DFT results

single Ti atom adsorbed on Mg(0001) by r2SCAN+rVV10 (remark: this method missed its lab check on metal adatoms) => adatom binding energy relative to the free atom (negative = bound) -2.122 eV
single V atom adsorbed on Mo(110) by RPBE (remark: the same calculation in r2SCAN+rVV10 missed its lab check on metal adatoms; functionals disagree on its spin) => adatom binding energy relative to the free atom (negative = bound) -4.128 eV
single Co adatom on one layer of pseudomorphic Pt on Ir(111) by PBEsol (remark: the same calculation in r2SCAN+rVV10 missed its lab check on metal adatoms; the added element's arrangement is assumed) => adatom binding energy relative to the free atom (negative = bound) -3.978 eV
Cr/Si(100)-p(2×2) (single adatom, clean surface with buckled dimers) by rev-vdW-DF2 (remark: the same calculation in r2SCAN+rVV10 missed its lab check on metal adatoms; the adatom is metastable, as it's lower once it enters or rearranges the surface) => adatom binding energy relative to the free atom (negative = bound) -2.828 eV
adsorbed W monomer on a pseudomorphic Nb double layer on Ta(110) by RPBE (remark: the same calculation in r2SCAN+rVV10 missed its lab check on metal adatoms; the added element's arrangement is assumed) => adatom binding energy relative to the free atom (negative = bound) -5.532 eV
adsorbed Mo monomer on a pseudomorphic Rh double layer on Cu(111) by r2SCAN+rVV10 (remark: this method missed its lab check on metal adatoms; the adatom is metastable, as it's lower once it enters or rearranges the surface; the adatom is partly embedded, or the surface buckles under it; probably depends on the cell's size; the slab's magnetism may be an artefact; the added element's arrangement is assumed) => adatom binding energy relative to the free atom (negative = bound) -5.781 eV
a single Au adatom on bare ZrN(100) by rev-vdW-DF2 (remark: the same calculation in r2SCAN+rVV10 missed its lab check on metal adatoms; the program warned about an electronic state) => adatom binding energy relative to the free atom (negative = bound) -3.220 eV
isolated Mn_ad on W(110) (biaxial tension, ε = 3%) by RPBE (remark: the same calculation in r2SCAN+rVV10 missed its lab check on metal adatoms; functionals disagree on its spin) => adatom binding energy relative to the free atom (negative = bound) -3.134 eV
one Ru adatom on 0.25 ML N/Pt(111) by r2SCAN+rVV10 (remark: this method missed its lab check on metal adatoms; the adatom is metastable, as it's lower once it enters or rearranges the surface; the program warned about an electronic state; the added element's arrangement is assumed) => adatom binding energy relative to the free atom (negative = bound) -4.740 eV
Na₁ on bare anatase TiO₂(101) by PBEsol (remark: the same calculation in r2SCAN+rVV10 missed its lab check on metal adatoms) => adatom binding energy relative to the free atom (negative = bound) -2.604 eV
single Al atom adsorbed on Au(100) by RPBE (remark: the same calculation in r2SCAN+rVV10 missed its lab check on metal adatoms) => adatom binding energy relative to the free atom (negative = bound) -3.757 eV
isolated Ni_ad on Ru(0001) (biaxial tension, ε = 3%) by RPBE (remark: the same calculation in r2SCAN+rVV10 missed its lab check on metal adatoms) => adatom binding energy relative to the free atom (negative = bound) -3.742 eV
lone Zr ad-atom directly on TiC(100), with no layer in between by r2SCAN+rVV10 (remark: this method missed its lab check on metal adatoms) => adatom binding energy relative to the free atom (negative = bound) -4.610 eV
P on 1L 1T-PtSe₂ (one adsorbed atom) by r2SCAN+rVV10 (remark: not checked against measurements; the adatom is metastable, as it's lower once it enters or rearranges the surface) => adatom binding energy relative to the free atom (negative = bound) -1.841 eV
a single Ga adatom on Al(111) by PBEsol (remark: the same calculation in r2SCAN+rVV10 missed its lab check on metal adatoms) => adatom binding energy relative to the free atom (negative = bound) -2.796 eV
Sn/NiSi(010) (single adatom, clean surface, Pnma setting with b shortest) by rev-vdW-DF2 (remark: the same calculation in r2SCAN+rVV10 missed its lab check on metal adatoms; probably depends on the cell's size; the thin slab distorts; the surface is metastable, as it has a lower form) => adatom binding energy relative to the free atom (negative = bound) -4.188 eV